Computed values

Experimentally, MgF2 (P42/mnm) has a static permittivity of 5.5. Within DFT-r2SCAN, rutile MgF2 (space group P42/mnm) is found to have a static dielectric constant of 5.1.
Within PBE0, Li2ZrTeO6 (space group R3) is found to have a static dielectric constant of 20.2.
defect chalcopyrite ZnGa2S4 was studied in DFT-HSE06, where its static dielectric constant equals 8.3.
Within r2SCAN+rVV10, wurtz-kesterite Ag2ZnSiS4 is found to have a static dielectric constant of 8.4.
tetragonal Rb2CdSnS4 (space group I-42m) was studied in HSEsol, where its static dielectric constant equals 7.8.
Within DFT-r2SCAN, orthorhombic Sm3GaO6 (space group Cmc2_1) is found to have a static dielectric constant of 13.9.
Within r2SCANh, rhombohedral Na2TiTeO6 (space group R3) is found to have a static dielectric constant of 10.1.
γ-Ba4Ta2O9 (space group P6_3/m) was studied in r2SCANh, where its static dielectric constant equals 16.5.
LuMoO4 (space group P2/c) was studied in r2SCAN, with HSE06's ε∞, where its static dielectric constant equals 18.2.
tetragonal Nd2O2Te (space group I4/mmm) was studied in DFT-HSE06, where its static dielectric constant equals 20.3.
Within r2SCANh, triclinic WSb14O24 (space group P1) is found to have a static dielectric constant of 9.1.
monoclinic GaSiO3 (space group C2/c) was studied in r2SCANh, where its static dielectric constant equals 5.1.
orthorhombic SrLu2O4 (space group Pnma) was studied in DFT-r2SCAN, where its static dielectric constant equals 17.1.
In the lab, Sr2Nb2O7 (Cmc21) shows a static permittivity of 48 (at 10 kHz). monoclinic Sr2Nb2O7 (space group C2/m) was studied in DFT-r2SCAN, where its static dielectric constant equals 13.0.
orthorhombic AgHg2BS4 (space group Pmn2_1) was studied in r2SCANh, where its static dielectric constant equals 16.3.
Experiment gives ZnSnP2 (I-42d) a static permittivity of 10 (chalcopyrite, 300 K). Within DFT-r2SCAN, chalcopyrite ZnSnP2 (space group I-42d) is found to have a static dielectric constant of 12.8.
NaSi2N3 (space group Cmc21) was studied in DFT-r2SCAN, where its static dielectric constant equals 8.0.
Measurements on ZrO2 (phase not stated) find a static permittivity of 24 (approximate, gate dielectric). monoclinic ZrO2 (space group C2/m) was studied in DFT-HSE06, where its static dielectric constant equals 14.4.
Within r2SCAN0, rhombohedral Sr6ScAl(BO3)6 (space group R-3) is found to have a static dielectric constant of 9.5.
In experiments on YScO3 (amorphous), the static permittivity is 17 (film). Within DFT-r2SCAN, orthorhombic perovskite YScO3 is found to have a static dielectric constant of 26.3.
Within r2SCAN0, rhombohedral Ba2LuBiO6 (space group R-3) is found to have a static dielectric constant of 21.8.
Within PBE0, CaHfBr6 (space group P-31m) is found to have a static dielectric constant of 4.2.
orthorhombic MgB2O4 (space group Pbcn) was studied in r2SCAN+rVV10, where its static dielectric constant equals 6.6.
monoclinic SrLaMnNbO6 (space group P2_1) was studied in r2SCAN, with HSE06's ε∞, where its static dielectric constant equals 30.2.